{"compound": "alumotantite (TaAlO4)", "method": "DFT-HSE06", "theoretical band gap [eV]": 5.01}
{"compound": "HfBa2S4", "space_group": "I4/mmm", "method": "DFT-r2SCAN", "density [g/cm³]": 4.99, "cohesive energy [eV/atom]": 5.42}
{"compound": "zavaritskite (BiOF)", "method": "r2SCAN+D4", "magnetic moment [μB/atom]": 0.00}
{"compound": "K3Si3B2O10Cl", "space_group": "P1", "system": "gap: HSE06, wavelength: 589, thickness: 500", "method": "r2SCAN with independent particles and HSE06's gap, where absorption reaches 1 per μm", "photon energy at which absorption reaches 1 per μm [eV]": 6.78}
{"compound": "CeGeO4", "space_group": "I41/amd", "method": "r2SCAN+rVV10", "density [g/cm³]": 5.69, "energy above competing phases [meV/atom]": 63, "cohesive energy [eV/atom]": 6.07}
{"compound": "Al2PdTc2", "space_group": "I4/mmm", "method": "linear response in PBEsol", "electron-phonon coupling λ": 0.27}
{"compound": "LiRb2PO4", "space_group": "Cmc21", "method": "DFT-HSE06", "theoretical band gap [eV]": 6.35}
{"compound": "CsBrF", "space_group": "I4/mmm", "method": "DFT-HSE06", "theoretical band gap [eV]": 3.74}